First-principles data

At the scalar-relativistic r²SCAN level, an isolated pair of neutral F and Tl atoms (lowest electronic state found, classical scattering by the repulsive part of the potential, by centre-of-mass energy) (remark: not checked against measurements) shows a diffusion cross-section Q⁽¹⁾ at E = 100 eV of 3.46 Å², a diffusion cross-section Q⁽¹⁾ at E = 300 eV of 2.10 Å², a diffusion cross-section Q⁽¹⁾ at E = 1000 eV of 1.08 Å² and a diffusion cross-section Q⁽¹⁾ at E = 3000 eV of 0.528 Å².
At the scalar-relativistic Hartree-Fock level, a neutral S atom interacting with a neutral Ru atom in vacuum (lowest electronic state obtained, classical binary collision, repulsive part of the potential only, energy in the centre-of-mass frame) (remark: not checked against measurements) shows a diffusion cross-section Q⁽¹⁾ at E = 100 eV of 3.73 Å², a diffusion cross-section Q⁽¹⁾ at E = 300 eV of 2.34 Å², a diffusion cross-section Q⁽¹⁾ at E = 1000 eV of 1.21 Å² and a diffusion cross-section Q⁽¹⁾ at E = 3000 eV of 0.582 Å².
At the scalar-relativistic CCSD(T) level, an isolated pair of neutral Ti and As atoms (lowest electronic state found, classical scattering by the repulsive part of the potential, by centre-of-mass energy) (remark: not checked against measurements; less sure, as one determinant describes the pair poorly) shows a diffusion cross-section Q⁽¹⁾ at E = 100 eV of 3.83 Å², a diffusion cross-section Q⁽¹⁾ at E = 300 eV of 2.31 Å², a diffusion cross-section Q⁽¹⁾ at E = 1000 eV of 1.15 Å² and a diffusion cross-section Q⁽¹⁾ at E = 3000 eV of 0.577 Å².
According to scalar-relativistic PBE0, a neutral Sr atom interacting with a neutral Ba atom in vacuum (lowest electronic state obtained, classical binary collision, repulsive part of the potential only, energy in the centre-of-mass frame) (remark: not checked against measurements) has a diffusion cross-section Q⁽¹⁾ at E = 100 eV of 6.08 Å², a diffusion cross-section Q⁽¹⁾ at E = 300 eV of 3.64 Å², a diffusion cross-section Q⁽¹⁾ at E = 1000 eV of 1.91 Å² and a diffusion cross-section Q⁽¹⁾ at E = 3000 eV of 1.01 Å².
At the scalar-relativistic MP2 level, an isolated pair of neutral S and Co atoms (lowest electronic state found, classical scattering by the repulsive part of the potential, by centre-of-mass energy) (remark: not checked against measurements; far from CCSD(T), as second order isn't enough) shows a diffusion cross-section Q⁽¹⁾ at E = 100 eV of 2.80 Å², a diffusion cross-section Q⁽¹⁾ at E = 300 eV of 1.75 Å² and a diffusion cross-section Q⁽¹⁾ at E = 1000 eV of 0.909 Å².
At the scalar-relativistic Hartree-Fock level, an isolated pair of neutral C and Hg atoms (lowest electronic state found, classical scattering by the repulsive part of the potential, by centre-of-mass energy) (remark: not checked against measurements) shows a diffusion cross-section Q⁽¹⁾ at E = 100 eV of 2.87 Å², a diffusion cross-section Q⁽¹⁾ at E = 300 eV of 1.70 Å², a diffusion cross-section Q⁽¹⁾ at E = 1000 eV of 0.856 Å² and a diffusion cross-section Q⁽¹⁾ at E = 3000 eV of 0.397 Å².
According to scalar-relativistic LDA, an isolated pair of neutral V and Cu atoms (lowest electronic state found, classical scattering by the repulsive part of the potential, by centre-of-mass energy) (remark: not checked against measurements) has a diffusion cross-section Q⁽¹⁾ at E = 100 eV of 3.15 Å², a diffusion cross-section Q⁽¹⁾ at E = 300 eV of 1.94 Å², a diffusion cross-section Q⁽¹⁾ at E = 1000 eV of 1.03 Å² and a diffusion cross-section Q⁽¹⁾ at E = 3000 eV of 0.541 Å².
At the scalar-relativistic r²SCAN level, a neutral B atom interacting with a neutral Sn atom in vacuum (lowest electronic state obtained, classical binary collision, repulsive part of the potential only, energy in the centre-of-mass frame) (remark: not checked against measurements) shows a diffusion cross-section Q⁽¹⁾ at E = 100 eV of 2.63 Å², a diffusion cross-section Q⁽¹⁾ at E = 300 eV of 1.47 Å², a diffusion cross-section Q⁽¹⁾ at E = 1000 eV of 0.684 Å² and a diffusion cross-section Q⁽¹⁾ at E = 3000 eV of 0.289 Å².
According to scalar-relativistic PBE0, an isolated pair of neutral Sn and Cs atoms (lowest electronic state found, classical scattering by the repulsive part of the potential, by centre-of-mass energy) (remark: not checked against measurements) has a diffusion cross-section Q⁽¹⁾ at E = 100 eV of 6.12 Å², a diffusion cross-section Q⁽¹⁾ at E = 300 eV of 3.80 Å², a diffusion cross-section Q⁽¹⁾ at E = 1000 eV of 2.13 Å² and a diffusion cross-section Q⁽¹⁾ at E = 3000 eV of 1.14 Å².
According to scalar-relativistic MP2, a free pair of neutral silver atoms (lowest electronic state obtained, classical binary collision, repulsive part of the potential only, energy in the centre-of-mass frame) (remark: not checked against measurements) has a diffusion cross-section Q⁽¹⁾ at E = 100 eV of 5.24 Å².
At the scalar-relativistic ωB97M-V level, a neutral Ge atom interacting with a neutral Pd atom in vacuum (lowest electronic state obtained, classical binary collision, repulsive part of the potential only, energy in the centre-of-mass frame) (remark: not checked against measurements) shows a diffusion cross-section Q⁽¹⁾ at E = 100 eV of 4.37 Å², a diffusion cross-section Q⁽¹⁾ at E = 300 eV of 2.83 Å², a diffusion cross-section Q⁽¹⁾ at E = 1000 eV of 1.53 Å² and a diffusion cross-section Q⁽¹⁾ at E = 3000 eV of 0.818 Å².
According to scalar-relativistic r²SCAN, a neutral Cr atom interacting with a neutral Kr atom in vacuum (lowest electronic state obtained, classical binary collision, repulsive part of the potential only, energy in the centre-of-mass frame) (remark: not checked against measurements) has a diffusion cross-section Q⁽¹⁾ at E = 100 eV of 4.06 Å², a diffusion cross-section Q⁽¹⁾ at E = 300 eV of 2.45 Å², a diffusion cross-section Q⁽¹⁾ at E = 1000 eV of 1.28 Å² and a diffusion cross-section Q⁽¹⁾ at E = 3000 eV of 0.626 Å².